Simulation summary

Formula & Space group & Functional & Calculated bandgap difference (lowest direct − fundamental, DD-RSH-CAM) [eV] \\
\hline
alpha-V₂Zn₂O₇ & C2/c & DD-RSH-CAM with spin-orbit coupling & 0.11 \\
CaSr₂P₂ & Cmc2₁ & DD-RSH-CAM with spin-orbit coupling & 0.00 \\
GeSi2Se6 & C2/c & DD-RSH-CAM with spin-orbit coupling & 0.00 \\
CsCl-type MgO & - & DD-RSH-CAM & 1.13 \\
ZrSiO4 & I41/amd & DD-RSH-CAM with spin-orbit coupling & 0.32 \\
AlGa₂AsSe₃ & P1 & DD-RSH-CAM with spin-orbit coupling & 0.02 \\
Cd₅OS₄ & I4̄m2 & DD-RSH-CAM with spin-orbit coupling & 0.00 \\
Zn₂Na₂Se₃ & C2/c & DD-RSH-CAM with spin-orbit coupling & 0.00 \\
KCuZrS3 & Cmcm & DD-RSH-CAM with spin-orbit coupling & 0.04 \\
Ga₂SrO₄ & P2₁/c & DD-RSH-CAM with spin-orbit coupling & 0.00 \\
Na2AlRhO4 & C2/m & DD-RSH-CAM with spin-orbit coupling & 0.00 \\
Mg2Ga2SeS4 & P-3m1 & DD-RSH-CAM with spin-orbit coupling & 0.00 \\
Cu3TaSe3S & R3m & DD-RSH-CAM with spin-orbit coupling & 0.66 \\
Ge₂Se₃ & P2₁/c & DD-RSH-CAM with spin-orbit coupling & 0.00 \\
alpha-BiB₃O₆ & C2 & DD-RSH-CAM with spin-orbit coupling & 0.32 \\
wolframite NbInO₄ & - & DD-RSH-CAM with spin-orbit coupling & 0.16 \\
olivine-type Mg₂GeS₄ & - & DD-RSH-CAM with spin-orbit coupling & 0.10 \\
HfSeS & P3m1 & DD-RSH-CAM with spin-orbit coupling & 1.00 \\
LiAlGeSe4 & I-4 & DD-RSH-CAM with spin-orbit coupling & 0.63 \\
BiN₉ & P1̄ & DD-RSH-CAM with spin-orbit coupling & 0.04 \\
orthorhombic TiLa₂O₅ & - & DD-RSH-CAM with spin-orbit coupling & 0.07 \\
Y3In5S12 & P21/m & DD-RSH-CAM with spin-orbit coupling & 0.09 \\
Mg₃Si₄O₁₂ & Cc & DD-RSH-CAM & 0.00 \\
beta-BeO & - & DD-RSH-CAM & 0.04 \\